{"formula": "diphosphorus triselenide (P2Se3)", "sg": "P21/m", "xc": "PBEsol", "Voigt–Reuss–Hill shear modulus [GPa]": 19.22, "isotropic Young's modulus in the Voigt–Reuss–Hill (VRH) scheme [GPa]": 45.50, "VRH Poisson's ratio": 0.183, "longitudinal sound speed in the polycrystalline material [km s⁻¹]": 3.285, "polycrystalline transverse sound velocity [km s⁻¹]": 2.046, "θD^el [K]": 241.0}
{"formula": "TiOs", "sg": "R-3m", "xc": "PET-OMAD-S (machine-learned potential)", "Voigt–Reuss–Hill shear modulus [GPa]": 119.2, "isotropic Young's modulus in the Voigt–Reuss–Hill (VRH) scheme [GPa]": 305.8, "elastic modulus C11 [GPa]": 406.5, "elastic modulus C12 [GPa]": 147.6, "elastic modulus C44 [GPa]": 112.9, "VRH Poisson's ratio": 0.282}
{"formula": "In3Al2As5", "sg": "I-4m2", "xc": "r2SCAN", "Voigt–Reuss–Hill shear modulus [GPa]": 34.37, "isotropic Young's modulus in the Voigt–Reuss–Hill (VRH) scheme [GPa]": 87.63, "elastic modulus C11 [GPa]": 118.4, "elastic modulus C12 [GPa]": 27.07, "elastic modulus C13 [GPa]": 49.50}
{"formula": "Sb2Te2Se", "sg": "P21/m", "xc": "PET-OMat-S (machine-learned potential)", "Voigt–Reuss–Hill shear modulus [GPa]": 12.00, "isotropic Young's modulus in the Voigt–Reuss–Hill (VRH) scheme [GPa]": 31.01, "VRH Poisson's ratio": 0.291, "longitudinal sound speed in the polycrystalline material [km s⁻¹]": 2.630, "polycrystalline transverse sound velocity [km s⁻¹]": 1.427, "θD^el [K]": 148.5}
{"formula": "Ru2GeZn", "sg": "P4/mmm", "xc": "PET-OMat-S (machine-learned potential)", "Voigt–Reuss–Hill shear modulus [GPa]": 77.29, "isotropic Young's modulus in the Voigt–Reuss–Hill (VRH) scheme [GPa]": 203.0, "elastic modulus C11 [GPa]": 287.4, "elastic modulus C12 [GPa]": 143.2, "elastic modulus C13 [GPa]": 131.9, "elastic modulus C33 [GPa]": 248.8}
{"formula": "Cd5S2Se2Te", "sg": "I-4m2", "xc": "PET-OMat-S (machine-learned potential)", "Voigt–Reuss–Hill shear modulus [GPa]": 15.73, "isotropic Young's modulus in the Voigt–Reuss–Hill (VRH) scheme [GPa]": 42.28, "elastic modulus C11 [GPa]": 71.80, "elastic modulus C12 [GPa]": 25.91, "elastic modulus C13 [GPa]": 38.87, "elastic modulus C33 [GPa]": 55.94}
{"formula": "CdZnAl3InO8", "sg": "Cm", "xc": "SevenNet-l3i5 (machine-learned potential)", "Voigt–Reuss–Hill shear modulus [GPa]": 36.39, "isotropic Young's modulus in the Voigt–Reuss–Hill (VRH) scheme [GPa]": 101.4, "highest Γ-point phonon frequency of the simulation cell [1/cm]": 750.1, "ΔH_mix relative to CdZnIn4O8 (R3m) and CdZnAl4O8 (R3m) [meV atom⁻¹]": 54.45, "VRH Poisson's ratio": 0.394, "longitudinal sound speed in the polycrystalline material [km s⁻¹]": 6.278}
{"formula": "Co3Pt", "sg": "Pm-3m", "xc": "MACE-MPA-0 (machine-learned potential)", "Voigt–Reuss–Hill shear modulus [GPa]": 115.5, "isotropic Young's modulus in the Voigt–Reuss–Hill (VRH) scheme [GPa]": 294.2, "elastic modulus C11 [GPa]": 326.5, "elastic modulus C12 [GPa]": 161.0, "elastic modulus C44 [GPa]": 144.5, "VRH Poisson's ratio": 0.273}
{"formula": "In4Al2NSb2As3", "sg": "Pm", "xc": "PBEsol", "Voigt–Reuss–Hill shear modulus [GPa]": 25.79, "isotropic Young's modulus in the Voigt–Reuss–Hill (VRH) scheme [GPa]": 67.52, "highest Γ-point phonon frequency of the simulation cell [1/cm]": 485.3, "ΔH_mix relative to In4Al2NSb5 (Pm) and In4Al2NAs5 (Pm) [meV atom⁻¹]": 16.70, "VRH Poisson's ratio": 0.309, "empirically estimated Vickers hardness [GPa]": 3.894}
{"formula": "In4NAs2P", "sg": "P3m1", "xc": "PET-MAD-S 1.6 (machine-learned potential)", "Voigt–Reuss–Hill shear modulus [GPa]": 28.28, "isotropic Young's modulus in the Voigt–Reuss–Hill (VRH) scheme [GPa]": 74.64, "elastic modulus C11 [GPa]": 104.8, "elastic modulus C12 [GPa]": 51.51, "elastic modulus C13 [GPa]": 43.89, "elastic modulus C33 [GPa]": 134.8}
{"formula": "Sc3Ru2Ni", "sg": "P4/mmm", "xc": "SevenNet-0 (machine-learned potential)", "Voigt–Reuss–Hill shear modulus [GPa]": 27.55, "isotropic Young's modulus in the Voigt–Reuss–Hill (VRH) scheme [GPa]": 76.74, "elastic modulus C11 [GPa]": 174.0, "elastic modulus C12 [GPa]": 86.58, "elastic modulus C13 [GPa]": 95.76, "elastic modulus C33 [GPa]": 170.2}
{"formula": "Cr5MoSi2", "sg": "P-4m2", "xc": "MACE-MPA-0 (machine-learned potential)", "Voigt–Reuss–Hill shear modulus [GPa]": 132.6, "isotropic Young's modulus in the Voigt–Reuss–Hill (VRH) scheme [GPa]": 339.2, "highest Γ-point phonon frequency of the simulation cell [1/cm]": 340.3, "ΔH_mix relative to Mo3Si (Pm-3n) and Cr3Si (Pm-3n) [meV atom⁻¹]": 51.98, "VRH Poisson's ratio": 0.279, "longitudinal sound speed in the polycrystalline material [km s⁻¹]": 7.783}
{"formula": "scheelite-type yttrium orthovanadate", "xc": "PBEsol", "Voigt–Reuss–Hill shear modulus [GPa]": 60.86, "isotropic Young's modulus in the Voigt–Reuss–Hill (VRH) scheme [GPa]": 161.4, "elastic modulus C11 [GPa]": 251.3, "elastic modulus C12 [GPa]": 127.7, "elastic modulus C13 [GPa]": 104.2, "elastic modulus C33 [GPa]": 221.3, "measured": "YVO4 (I41/amd): Young's modulus = 133 GPa"}
{"formula": "MgHg2Zn3Se6", "sg": "P3m1", "xc": "PBEsol", "Voigt–Reuss–Hill shear modulus [GPa]": 18.83, "isotropic Young's modulus in the Voigt–Reuss–Hill (VRH) scheme [GPa]": 50.73, "elastic modulus C11 [GPa]": 79.49, "elastic modulus C12 [GPa]": 43.72, "elastic modulus C13 [GPa]": 37.83}
{"formula": "In3Ga2AsP4", "sg": "R3m", "xc": "PET-MAD-S 1.6 (machine-learned potential)", "Voigt–Reuss–Hill shear modulus [GPa]": 35.00, "isotropic Young's modulus in the Voigt–Reuss–Hill (VRH) scheme [GPa]": 89.30, "elastic modulus C11 [GPa]": 116.4, "elastic modulus C12 [GPa]": 42.43, "elastic modulus C13 [GPa]": 35.86, "elastic modulus C33 [GPa]": 137.1}
{"formula": "Hg3Zn3SeTe5", "sg": "P3m1", "xc": "PBEsol", "Voigt–Reuss–Hill shear modulus [GPa]": 16.76, "isotropic Young's modulus in the Voigt–Reuss–Hill (VRH) scheme [GPa]": 44.78, "elastic modulus C11 [GPa]": 65.76, "elastic modulus C12 [GPa]": 35.87, "elastic modulus C13 [GPa]": 29.91, "elastic modulus C33 [GPa]": 88.81}
{"formula": "RbBa2TaO5", "sg": "Immm", "xc": "SevenNet-l3i5 (machine-learned potential)", "Voigt–Reuss–Hill shear modulus [GPa]": 35.09, "isotropic Young's modulus in the Voigt–Reuss–Hill (VRH) scheme [GPa]": 91.34, "VRH Poisson's ratio": 0.302, "longitudinal sound speed in the polycrystalline material [km s⁻¹]": 4.461, "polycrystalline transverse sound velocity [km s⁻¹]": 2.378, "θD^el [K]": 299.2}
{"formula": "GeSi10C", "sg": "P3m1", "xc": "MACE-MPA-0 (machine-learned potential)", "Voigt–Reuss–Hill shear modulus [GPa]": 44.28, "isotropic Young's modulus in the Voigt–Reuss–Hill (VRH) scheme [GPa]": 112.1, "elastic modulus C11 [GPa]": 145.2, "elastic modulus C12 [GPa]": 50.58, "elastic modulus C13 [GPa]": 41.40, "elastic modulus C33 [GPa]": 161.5}
{"formula": "InAl2P2As", "sg": "I-4m2", "xc": "GFN1-xTB (tight binding)", "Voigt–Reuss–Hill shear modulus [GPa]": 27.59, "isotropic Young's modulus in the Voigt–Reuss–Hill (VRH) scheme [GPa]": 73.01, "elastic modulus C11 [GPa]": 111.9, "elastic modulus C12 [GPa]": 42.00, "elastic modulus C13 [GPa]": 57.87, "elastic modulus C33 [GPa]": 82.19}
{"formula": "RuPdSi2", "sg": "P4/mmm", "xc": "PET-OMAD-S (machine-learned potential)", "Voigt–Reuss–Hill shear modulus [GPa]": 47.91, "isotropic Young's modulus in the Voigt–Reuss–Hill (VRH) scheme [GPa]": 133.4, "elastic modulus C11 [GPa]": 316.2, "elastic modulus C12 [GPa]": 131.6, "elastic modulus C13 [GPa]": 181.8, "elastic modulus C33 [GPa]": 236.5}
{"formula": "Hg2SnGeP4", "sg": "I-4", "xc": "PET-OMat-S (machine-learned potential)", "Voigt–Reuss–Hill shear modulus [GPa]": 29.82, "isotropic Young's modulus in the Voigt–Reuss–Hill (VRH) scheme [GPa]": 76.50, "elastic modulus C11 [GPa]": 85.95, "elastic modulus C12 [GPa]": 44.93, "elastic modulus C13 [GPa]": 46.16, "elastic modulus C33 [GPa]": 81.15}
{"formula": "ScYN2", "sg": "Pmmn", "xc": "PBEsol", "Voigt–Reuss–Hill shear modulus [GPa]": 138.7, "isotropic Young's modulus in the Voigt–Reuss–Hill (VRH) scheme [GPa]": 334.0, "VRH Poisson's ratio": 0.204, "longitudinal sound speed in the polycrystalline material [km s⁻¹]": 8.409, "polycrystalline transverse sound velocity [km s⁻¹]": 5.130, "θD^el [K]": 722.1}
{"formula": "SrLuZn2Si2", "sg": "P-3m1", "xc": "MACE-MPA-0 (machine-learned potential)", "Voigt–Reuss–Hill shear modulus [GPa]": 44.19, "isotropic Young's modulus in the Voigt–Reuss–Hill (VRH) scheme [GPa]": 108.1, "elastic modulus C11 [GPa]": 155.6, "elastic modulus C12 [GPa]": 36.07, "elastic modulus C13 [GPa]": 40.66, "elastic modulus C33 [GPa]": 73.41}
{"formula": "AuGaS2", "sg": "R-3m", "xc": "PET-OMAD-S (machine-learned potential)", "Voigt–Reuss–Hill shear modulus [GPa]": 19.06, "isotropic Young's modulus in the Voigt–Reuss–Hill (VRH) scheme [GPa]": 52.78, "elastic modulus C11 [GPa]": 91.54, "elastic modulus C12 [GPa]": 39.48, "elastic modulus C13 [GPa]": 52.08, "elastic modulus C33 [GPa]": 319.6}